optB88-vdW predicts that a 2D form of GeSb$_2$SeTe$_3$ (space group R3m, #160) (2 layers) (remark: doubtful) has an electron work function of 5.46 eV. PBE predicts that a (100) thin film of SnAlY$_2$Ge$_2$ (about 10 Å thick (on the ordered crystal's own axes), with La for the outermost Y) has an electron work function of 2.49 eV. PBEsol gives a 2D form of SnHfSe$_4$ an electron work function of 5.83 eV. PBEsol predicts that the (100) surface of PdNiGe2 (space group Pmn21) (3.5 Å film) has an electron work function of 4.88 eV. PBEsol gives the PdPtGeSi(1 0 0) surface (space group Pmn2$_1$, #31) (7.2 Å film) an electron work function of 4.65 eV. PBEsol gives the AlNbTiC(10$\bar{1}$0) surface (space group P$\bar{3}$m1, #164) (10.6 Å film) an electron work function of 3.90 eV. r²SCAN gives the (110) surface of rock-salt TiN (space group Fm-3m) (10.3 Å film) an electron work function of 3.00 eV. Experiment gives TiN (Fm-3m) a work function of 4.7 eV. PBE gives substitutional chlorine on the selenium site (Cl$_{Se}$) (4-fold site) in a sheet of zirconium triselenide (1 in 24) (remark: doubtful) an electron work function of 5.13 eV.